Calculated properties

Compound & Space group & Theory & Lowest optical phonon at the zone centre (negative if imaginary) [cm⁻¹] \\
\hline
CrCo$_2$ & P6$_3$/mmc, #194 & SG4 & 87.17 \\